r2SCAN predicts that Nb$_{2}$Al (space group P4$_{2}$/mnm) (at 300 K) has a frequency at which the normalised accumulated lattice thermal conductivity for 100 nm crystallites reaches 50% of 94 cm⁻¹ and a frequency at which the normalised accumulated lattice thermal conductivity for 100 nm crystallites reaches 90% of 174 cm⁻¹.
r2SCAN+rVV10 predicts that AlSe (space group C2/m) (at 600 K) has a frequency at which the normalised accumulated lattice thermal conductivity for 100 nm crystallites reaches 50% of 65 cm⁻¹ and a frequency at which the normalised accumulated lattice thermal conductivity for 100 nm crystallites reaches 90% of 119 cm⁻¹.
r2SCAN predicts that IrPTe (space group P2$_{1}$/c) (at 300 K) has a frequency at which the normalised accumulated lattice thermal conductivity for 100 nm crystallites reaches 50% of 100 cm⁻¹ and a frequency at which the normalised accumulated lattice thermal conductivity for 100 nm crystallites reaches 90% of 145 cm⁻¹.
r2SCAN+rVV10 predicts that CsAu$_{3}$S$_{2}$ (space group P$\bar{3}$m1) (at 300 K) has a frequency at which the normalised accumulated lattice thermal conductivity for 100 nm crystallites reaches 50% of 24 cm⁻¹ and a frequency at which the normalised accumulated lattice thermal conductivity for 100 nm crystallites reaches 90% of 70 cm⁻¹.
r2SCAN+U predicts that tetragonal spinel CuCr$_{2}$O$_{4}$ (at 600 K) has a frequency at which the normalised accumulated lattice thermal conductivity for 100 nm crystallites reaches 50% of 130 cm⁻¹ and a frequency at which the normalised accumulated lattice thermal conductivity for 100 nm crystallites reaches 90% of 362 cm⁻¹.
r2SCAN+U predicts that MnOF (space group C2/m) (at 300 K) has a frequency at which the normalised accumulated lattice thermal conductivity for 100 nm crystallites reaches 50% of 133 cm⁻¹ and a frequency at which the normalised accumulated lattice thermal conductivity for 100 nm crystallites reaches 90% of 324 cm⁻¹.
r2SCAN+U gives CaMg$_{6}$VO$_{8}$ (space group P4/mmm) (at 300 K) a frequency at which the normalised accumulated lattice thermal conductivity for 100 nm crystallites reaches 50% of 160 cm⁻¹ and a frequency at which the normalised accumulated lattice thermal conductivity for 100 nm crystallites reaches 90% of 335 cm⁻¹.
r2SCAN+rVV10 predicts that RbCaSb (space group P4/nmm) (at 300 K) has a frequency at which the normalised accumulated lattice thermal conductivity for 100 nm crystallites reaches 50% of 53 cm⁻¹ and a frequency at which the normalised accumulated lattice thermal conductivity for 100 nm crystallites reaches 90% of 182 cm⁻¹.
r2SCAN+rVV10 predicts that CsBiZnTe$_{3}$ (space group Cmcm) (at 300 K) has a frequency at which the normalised accumulated lattice thermal conductivity for 100 nm crystallites reaches 50% of 32 cm⁻¹ and a frequency at which the normalised accumulated lattice thermal conductivity for 100 nm crystallites reaches 90% of 89 cm⁻¹.
r2SCAN+rVV10 gives PdSiS$_{3}$ (space group C2/m) (at 300 K) a frequency at which the normalised accumulated lattice thermal conductivity for 100 nm crystallites reaches 50% of 93 cm⁻¹ and a frequency at which the normalised accumulated lattice thermal conductivity for 100 nm crystallites reaches 90% of 196 cm⁻¹.
r2SCAN predicts that Li$_{2}$WO$_{3}$(TeO$_{3}$) (space group P2$_{1}$/c) (at 300 K) has a frequency at which the normalised accumulated lattice thermal conductivity for 100 nm crystallites reaches 50% of 46 cm⁻¹ and a frequency at which the normalised accumulated lattice thermal conductivity for 100 nm crystallites reaches 90% of 160 cm⁻¹.
r2SCAN gives InAsO$_{4}$ (space group I4$_{1}$/amd) (at 300 K) a frequency at which the normalised accumulated lattice thermal conductivity for 100 nm crystallites reaches 50% of 94 cm⁻¹ and a frequency at which the normalised accumulated lattice thermal conductivity for 100 nm crystallites reaches 90% of 226 cm⁻¹.
r2SCAN predicts that NaBa3NbO6 (space group R-3c) (at 600 K) has a frequency at which the normalised accumulated lattice thermal conductivity for 100 nm crystallites reaches 50% of 50 cm⁻¹ and a frequency at which the normalised accumulated lattice thermal conductivity for 100 nm crystallites reaches 90% of 192 cm⁻¹.
r2SCAN gives CdAsP (space group I2$_{1}$2$_{1}$2$_{1}$) (at 600 K) a frequency at which the normalised accumulated lattice thermal conductivity for 100 nm crystallites reaches 50% of 46 cm⁻¹ and a frequency at which the normalised accumulated lattice thermal conductivity for 100 nm crystallites reaches 90% of 106 cm⁻¹.
r2SCAN predicts that Tb$_{2}$SiO$_{4}$Se (space group Pbcm) (at 600 K) has a frequency at which the normalised accumulated lattice thermal conductivity for 100 nm crystallites reaches 50% of 70 cm⁻¹ and a frequency at which the normalised accumulated lattice thermal conductivity for 100 nm crystallites reaches 90% of 372 cm⁻¹.
r2SCAN gives Sr2GdRuO6 (space group P21/c) (at 300 K) a frequency at which the normalised accumulated lattice thermal conductivity for 100 nm crystallites reaches 50% of 64 cm⁻¹ and a frequency at which the normalised accumulated lattice thermal conductivity for 100 nm crystallites reaches 90% of 189 cm⁻¹.
r2SCAN+U gives CoHfF6 (space group R-3) (at 300 K) a frequency at which the normalised accumulated lattice thermal conductivity for 100 nm crystallites reaches 50% of 61 cm⁻¹ and a frequency at which the normalised accumulated lattice thermal conductivity for 100 nm crystallites reaches 90% of 195 cm⁻¹.
r2SCAN+U predicts that FeInTeO$_{6}$ (space group P4$_{2}$nm) (at 600 K) has a frequency at which the normalised accumulated lattice thermal conductivity for 100 nm crystallites reaches 50% of 92 cm⁻¹ and a frequency at which the normalised accumulated lattice thermal conductivity for 100 nm crystallites reaches 90% of 219 cm⁻¹.
r2SCAN+U predicts that monoclinic La$_{2}$ZnMnO$_{6}$ (at 300 K) has a frequency at which the normalised accumulated lattice thermal conductivity for 100 nm crystallites reaches 50% of 66 cm⁻¹ and a frequency at which the normalised accumulated lattice thermal conductivity for 100 nm crystallites reaches 90% of 269 cm⁻¹.
r2SCAN gives CaMg$_{2}$N$_{2}$ (space group P$\bar{3}$m1) (at 300 K) a frequency at which the normalised accumulated lattice thermal conductivity for 100 nm crystallites reaches 50% of 166 cm⁻¹ and a frequency at which the normalised accumulated lattice thermal conductivity for 100 nm crystallites reaches 90% of 376 cm⁻¹.
r2SCAN gives LiAg3Ru2O6 (space group C2/m) (at 300 K) a frequency at which the normalised accumulated lattice thermal conductivity for 100 nm crystallites reaches 50% of 74 cm⁻¹ and a frequency at which the normalised accumulated lattice thermal conductivity for 100 nm crystallites reaches 90% of 194 cm⁻¹.
r2SCAN gives MgMnSc$_{4}$S$_{8}$ (space group R3m) (at 600 K) a frequency at which the normalised accumulated lattice thermal conductivity for 100 nm crystallites reaches 50% of 53 cm⁻¹ and a frequency at which the normalised accumulated lattice thermal conductivity for 100 nm crystallites reaches 90% of 155 cm⁻¹.
r2SCAN+U gives Ca2NiWO6 (space group P21/c) (at 600 K) a frequency at which the normalised accumulated lattice thermal conductivity for 100 nm crystallites reaches 50% of 78 cm⁻¹ and a frequency at which the normalised accumulated lattice thermal conductivity for 100 nm crystallites reaches 90% of 277 cm⁻¹.
r2SCAN gives InAlN2 (space group I-42d) (at 300 K) a frequency at which the normalised accumulated lattice thermal conductivity for 100 nm crystallites reaches 50% of 100 cm⁻¹ and a frequency at which the normalised accumulated lattice thermal conductivity for 100 nm crystallites reaches 90% of 318 cm⁻¹.